Computed values

Task: estimate the LDA result for beta-oxygen (-1% (0001) biaxial strain).
Answer: CBM effective mass 2.49 m_0

Task: estimate the HSE result for L12 TiPd3 (-1.2% (111) biaxial strain).
Answer: calculated bandgap 0.0 eV

Task: estimate the SOGGA11 result for tetragonal calcium titanate.
Answer: calculated minimum vertical band gap 2.312 eV
Measurements on CaTiO3 (orthorhombic perovskite, Pnma) find a smallest direct gap of 3.5 eV (Gamma-Gamma, approximate).

Task: estimate the r²SCAN result for MoFe4Au intermetallic (space group F-43m, #216) (-2% (001) biaxial strain) (remark: doubtful).
Answer: atomic volume 13 Å³ per atom

Task: estimate the r²SCAN result for Cd5OTe4 (space group I-4m2, #119).
Answer: bulk modulus B 48 GPa

Q: What does PBEsol+SOC give for CsEuTe2 (space group P63/mmc) (-1.2% uniaxial strain along [0001])?
A: The magnetic moment per atom is 1.5 μB/atom.

Q: What does HSE06+D3 give for C8H8ClNO6 (space group P-1) (at 2 GPa)?
A: The calculated minimum vertical band gap is 3.944 eV.

Task: estimate the GGA-PBEsol result for Al5Sb3Te3 (space group Pmm2, #25) (+0.5% (001) biaxial strain).
Answer: strain energy Es 0.318 meV/atom and ⟨σ∥⟩ (tension positive) 0.337 GPa